Compound  Symmetry  Case  Theory  Remark  Result
amorphous InGaZnO4 generated with a cooling rate of 270 K/ps  -  O atom (bonded to 2 In and 1 Zn; 3.16 Å from the defect) at an O vacancy holding one H (charge -1; as H on metal; the missing O was bonded to 2 In and 2 Ga; nearest metals Ga at 1.8 Å, Ga at 2.3 Å, In at 2.5 Å, Zn at 3.4 Å and In at 3.5 Å)  HSE06 on r2SCAN geometries  such values missed their lab check; a learned potential made the glass; the structure isn't a minimum in HSE06; it may ionize in a larger cell; metals trap two of the electrons, and in HSE06 such forms are almost never as stable as charge +1; includes a lasting rearrangement of the glass  ¹⁷O quadrupole coupling constant (C_Q) 5.32 MHz
the gas-phase reaction [ZnH(NH2)]2 → 2 ZnH(NH2)  -  -  ωB97M-V//PBE0-D3(BJ)  not checked against measurements  dissociation enthalpy ΔH at 298 K 131.7 kJ/mol; free energy change ΔG for the reaction at 298 K, 1 bar 81 kJ/mol; free energy change ΔG for the reaction at 500 K, 1 bar 46 kJ/mol; free energy change ΔG for the reaction at 700 K, 1 bar 11 kJ/mol
amorphous SiO2 surface with an OH density of 4.1 nm⁻²  -  inhibitor layer of benzoic acid (bound by PhCOOH + OH* → C7H5O2* + H2O), 1.45 nm² cell  optB88-vdW//r2SCAN+rVV10  r2SCAN+rVV10 missed its lab check on layers' densities and losses; one patch of a glass that a learned potential made; the slab has a lower form  reaction energy per newly adsorbed molecule as the surface density rises from 0 to 0.7 molecules/nm² -0.54 eV; reaction energy per newly adsorbed molecule as the surface density rises from 0.7 to 1.4 molecules/nm² -0.26 eV; reaction energy per newly adsorbed molecule as the surface density rises from 1.4 to 2.1 molecules/nm² -0.03 eV; reaction energy per newly adsorbed molecule as the surface density rises from 2.1 to 2.8 molecules/nm² -0.17 eV; reaction energy per newly adsorbed molecule as the surface density rises from 2.8 to 3.4 molecules/nm² -0.09 eV; reaction energy per newly adsorbed molecule as the surface density rises from 3.4 to 4.1 molecules/nm² 0.33 eV
Si2N2O  Cmc21  B on Si's site next to a vacancy of N, charge -1, spin 1/2, about C1 symmetry, nucleus: O with 2 Si at 1.61 to 1.65 Å, 4.71 Å from the atom with the most spin  HSE06  this charge is never the stable one  integrated p spin density inside the atomic PAW sphere 0.021 electrons
amorphous oxide with a metal composition of In:Ga:Zn = 1:1:2  -  In atom (bonded to 4 O and 1 H; to 5 O without the defect; 1.88 Å from the defect) at interstitial H (charge -1; as H on metal; nearest metals Zn at 1.7 Å, In at 1.9 Å, Zn at 2.7 Å, Ga at 2.9 Å and Zn at 3.4 Å)  HSE06 on r2SCAN geometries  such values missed their lab check, which had only other elements; a learned potential made the glass; usually not the lowest form at this charge; includes a lasting rearrangement of the glass  indium-115 quadrupolar coupling C_Q 272 MHz
CH3N(CH)CCH2/CoAl(110) with mixed Al/Co termination  -  -  RPBE//rev-vdW-DF2  the same calculation in rev-vdW-DF2 missed its lab check  formation energy (gas-phase references: CH4, NH3, H2) 5.95 eV
AsNb  I4_1md  freestanding (001) thin film (t = 0.59 nm), 4 atomic layers, unlike faces with the top one Nb-terminated, with 8.3 F atoms/nm² adsorbed in an ordered layer on the top face, 300 K, current along the more conductive in-plane <100> axis  PBEsol on rescaled r2SCAN geometries  not checked against measurements; functionals differ widely on its moments  Sharvin conductance per width GSh/W at a Fermi-level offset of -0.2 eV 6.26 G₀/nm; Sharvin conductance per width GSh/W at a Fermi-level offset of -0.1 eV 6.11 G₀/nm; Sharvin conductance per width GSh/W at a Fermi-level offset of +0.1 eV 5.32 G₀/nm; Sharvin conductance per width GSh/W at a Fermi-level offset of +0.2 eV 3.77 G₀/nm
otherwise H-covered 4H-SiC(000-1) with bilayer steps  -  reaction SiH2(g) + CH3* → CH2(SiH3)* (insertion in a surface bond) at a surface Si atom at a step's edge, a neighbouring Si bears H, 2.62 nm² cell  transition-state theory on HSE06-D3(BJ)//r2SCAN+rVV10  not checked against measurements; a structure isn't fully relaxed  common logarithm of the barrier-crossing frequency per free site, in s⁻¹, from the gas at 1 Torr and 1100 °C 0.9; common logarithm of the barrier-crossing frequency per free site, in s⁻¹, from the gas at 1 Torr and 1350 °C 1.3; common logarithm of the barrier-crossing frequency per free site, in s⁻¹, from the gas at 1 Torr and 1600 °C 1.5
polar orthorhombic (Pca21) HfO2  -  stress-free  r2SCAN+rVV10  -  effective coordination number of hafnium 6.8; average length of bonds to Hf 2.132 Å; effective coordination number of oxygen 3.4; average length of bonds to O 2.131 Å
gas-phase dissociation Ru(PhEt)(cod) → Ru(PhEt) + cod  -  PhEt: ethylbenzene, cod: 1,5-cyclooctadiene  ωB97M-V//ωB97X-D3(BJ)  not checked against measurements  bond dissociation energy at 0 K 3.59 eV
gas-phase dissociative ionization e⁻ + MoCp2Me → MoCpMe + Cp⁺ + 2 e⁻  -  -  B2GP-PLYP-D3(BJ)//ωB97X-D3(BJ)  not checked against measurements  thermodynamic threshold energy at 0 K 12.62 eV
gas-phase dissociative ionization e⁻ + SnMe2I2 → SnMe2I⁺ + I + 2 e⁻  -  -  ωB97M-V//ωB97X-D3(BJ)  not checked against measurements  thermodynamic threshold energy at 0 K 9.55 eV
interstitial O in amorphous In-Ga oxide (In:Ga = 1:1)  -  at a site where it rests at charge 0 as a peroxide ion, with O bonded to Ga at 1.90 Å, In at 2.43 Å, and O bonded to In at 2.12 Å, In at 2.14 Å, Fermi level at the conduction band minimum, against ½O2  r²SCAN  a learned potential made the glass; not checked against measurements, and a related check on crystals missed; a single hole may be bound too weakly; one site in one model  E_f (q = -1) 0.45 eV
Sn-doped m-HfO2 (P21/c), 12.5 cat% Sn  -  stress-free, one quasi-random Hf28Sn4O64 cell  HSE06 on r2SCAN+rVV10 geometries  not checked against measurements  highest occupied state relative to that of the ferroelectric Pca2_1 phase (anion alignment) 0.07 eV; conduction band minimum relative to that of the polar Pca21 phase (aligned at the anions) -0.20 eV
SiHI3* → SiHI2* + I* on Ru/Si-terminated RuSi(110) with the CsCl structure  -  -  r2SCAN+rVV10//rev-vdW-DF2  not checked against measurements  energy of reaction with all species adsorbed separately -1.98 eV
bixbyite In2O3  Ia-3  V_O–H_i, net spin 1 μB at charge +2 and 0 μB at charge +1, in a metastable form at charge +1  HSE06  one charge is never the lowest (negative U); the pair isn't bound at some charges; the host also self-traps holes; from an extrapolated curve; such barriers missed their lab check, and real ones can be far lower  Marcus barrier for hole capture in charge state +1 2.02 eV
Pt(MeCp)Me3 adsorbed on amorphous Al2O3 with 7.2 OH per nm²  -  coverage 0.90 per nm², intact  r2SCAN+rVV10  one small patch, and a learned potential made the glass; the surface is metastable, as it has a lower form  net Bader charge of the adsorbate 0.01 e; adsorption-induced vacuum level shift 0.04 eV
Ga_S defect in a free-standing GaS monolayer  -  -  r2SCAN+rVV10 + spin-orbit coupling  the same atoms are lower as another defect; such values missed their lab check  ε(2+/1+) − Ev -0.51 eV; Ec − ε(2+/1+) 3.32 eV; (+2/+1) charge transition level relative to the vacuum level -7.00 eV; ε(1+/0) − Ev 0.52 eV; Ec − ε(1+/0) 2.29 eV; (+1/0) charge transition level relative to the vacuum level -5.97 eV
gaseous TaCl4(dmae)  -  name: tetrachloro(2-dimethylaminoethoxo)tantalum  ωB97X-D3(BJ)  -  charge on the Ta atom from Hirshfeld population analysis (HPA) 0.61 e; minimum Hirshfeld charge on a single Cl atom -0.20 e; maximum Hirshfeld partial charge among the Cl atoms -0.13 e; Hirshfeld charge on the 2-dimethylaminoethoxo ligand 0.12 e
AlN(0001) with θ(NH2) = 0.75 and θ(NH3) = 0.25 per top-layer Al atom  -  reaction N-H* + Mo(NMe2)4 → N-Mo(NMe2)3* + HNMe2 (Mo(NMe2)4 = tetrakis(dimethylamido)molybdenum), 1.00 nm² cell, gas at 10 Pa  transition-state theory on optB88-vdW//r2SCAN+rVV10  r2SCAN+rVV10 missed its lab check on sticking probabilities; a lower path may exist; a structure isn't fully relaxed; crowded by its periodic images; its electronic state is in doubt; the polar slab has an unscreened field  log10(r_net / s⁻¹) per site at 150 °C, competing reactions neglected -14.4; log10(r_net / s⁻¹) per site at 250 °C, competing reactions neglected -12.5; log10(r_net / s⁻¹) per site at 350 °C, competing reactions neglected -11.2; log10(r_net / s⁻¹) per site at 450 °C, competing reactions neglected -10.3
Si0.5Ge0.5(100)-2×1 surface with one hydrogen atom bonded to each end of every dimer  -  reaction Si-H* + SiHCl3 → Si-Cl* + SiH2Cl2, 1.22 nm² cell  r2SCAN+rVV10  not checked against measurements; one random arrangement of the alloy  energy change of reaction from isolated reactants to adsorbed products -0.24 eV; ΔE_rxn (separated reactants → separated products) 0.01 eV; product desorption energy 0.24 eV
Σ67 (337)[1-10] symmetrical tilt boundary in face-centered cubic gold  -  -  r²SCAN  not checked against measurements  Griffith work of fracture of the perfect crystal on the boundary planes 2.04 J/m2
CN on Ru(0001) in the presence of 3.9 nm⁻² of preadsorbed CN  -  1.02 nm² cell  rev-vdW-DF2  -  shortest C-Ru distance (adsorbate C, surface Ru) 2.00 Å; shortest N-Ru distance (adsorbate N, surface Ru) 2.31 Å; C–N bond length in the adsorbate 1.20 Å
amorphous oxide with a metal composition of In:Ga:Zn = 4:1:1  -  In atom (bonded to 5 O at 1.99 to 2.40 Å), defect-free, quenched sample 2  LAK on r2SCAN geometries  such values missed their lab check, which had only other elements; a learned potential made the glass  indium-115 quadrupolar coupling C_Q 367 MHz
clean (100) surface of TiN  -  reaction [C4H9S]* + Ru(chd)(CO)3 → [C4H9S]Ru(chd)(CO)2* + CO (Ru(chd)(CO)3 = tricarbonyl(1,3-cyclohexadiene)ruthenium) at a full inhibitor layer of butanethiol (bound by BuSH → C4H9S* + ½ H2; 5.6 per nm²), 1.78 nm² cell, gas at 10 Pa  transition-state theory on r2SCAN+rVV10  not checked against measurements; from a constrained structure, not a true saddle; its electronic state is in doubt; the final products' energy is unknown; the reference layer relaxed to a lower form; with estimated vibrations  log10(r_net / s⁻¹) per site at 150 °C, competing reactions neglected -64.6; log10(r_net / s⁻¹) per site at 250 °C, competing reactions neglected -52.8; log10(r_net / s⁻¹) per site at 350 °C, competing reactions neglected -44.8
isolated Ir_ad on Cu(110) (biaxial tension, ε = 3%)  -  -  transition-state theory on RPBE with r2SCAN+rVV10's prefactor  not checked against measurements; the adatom is metastable, as it's lower once it enters or rearranges the surface; the prefactor is assumed, and may be tenfold off  rate per path of the adatom exchange mechanism with a surface-layer atom at 25 °C 2.3e+07 s⁻¹; rate per path of the adatom exchange mechanism with a surface-layer atom at 100 °C 2.2e+08 s⁻¹; rate per path of the adatom exchange mechanism with a surface-layer atom at 250 °C 3e+09 s⁻¹; rate per path of the adatom exchange mechanism with a surface-layer atom at 400 °C 1.3e+10 s⁻¹
gas-phase dissociative ionization e⁻ + MoCp(CO)(NO) → MoCp(CO)⁺ + NO + 2 e⁻  -  -  PBE0-D3(BJ)//ωB97X-D3(BJ)  not checked against measurements  thermodynamic threshold energy at 0 K 9.74 eV
aqueous Si–Si hydrolysis of the silicon model cluster Si(SiH3)2(OH)–SiH3  -  3 further explicit waters, in pure water, associative path  DLPNO-CCSD(T)/CBS//B3LYP-D4 plus ωB97M-V/SMD solvation  this method missed its lab check  effective activation Gibbs energy at 25 °C (maximum rise above the lowest preceding minimum, reactants included) 119.2 kJ/mol; log10 k (Eyring, per bond, k in s⁻¹, 25 °C, pure water) -8.1
Si  -  La_i defect, in the lowest form on its migration path  PBEsol  the same calculation in r2SCAN missed its lab check  V_rel (q = +3, EF = VBM) 37.0 Å^3; relaxation volume ΔV_rel of the +3 charge state, Fermi energy at the conduction band edge 28.0 Å^3
interstitial Mn in amorphous SiO2  -  charge +1, mean over cells  r²SCAN  a learned potential made the glass  Bader charge of Mn in the initial-state minimum before the hop 0.94 e; net spin moment at the start of migration 6 Bohr magnetons; distance between Mn and the closest neighboring atom in the initial configuration for migration 2.24 Å; strain energy of the glass in the initial state of migration 0.51 eV
IrF2 on Ir(211)  -  -  RPBE//rev-vdW-DF2  the same calculation in rev-vdW-DF2 missed its lab check; some starts fell apart, so it may be short-lived  formation energy w.r.t. Ir(s) + HF(g) + H2(g) 0.63 eV
the aqueous cleavage of the Si-N bond of Si(NH2)3-NH2 (a cluster model of silicon nitride) by HF  -  3 further explicit waters, etchant at 1 mol/L, an alternative to the lowest path found, associative path  ωB97M-V/C-PCM//B3LYP-D4  this method missed its lab check; ωB97M-V's Si-N barriers are far below those from measured etch rates  effective activation Gibbs energy at 25 °C (maximum rise above the lowest preceding minimum, reactants included) 19.0 kJ/mol